Calculations on a surface Hf atom (bonded to 6 O; 1.7 Å below the adsorbate-free surface's top heavy atom) beside adsorbed atomic O on aminated monoclinic HfO2(001) (bridging NH2: 3.8 nm⁻², bridging OH: 3.8 nm⁻²) (coverage 0.95 per nm²) with r2SCAN ΔSCF on r2SCAN+rVV10 geometries (remark: its lab check passed, but had no case like this; the surface is metastable, as it has a lower form; its calibration, in a metal, may not carry over; at best metastable, as a reacted form is lower; a bond of the surface opens; less sure for a transition metal in a compound) yield a Hf 4f7/2 BE (vs. E_vac of the adsorbate-free surface, one-point calibration to experiment) of 20.89 eV.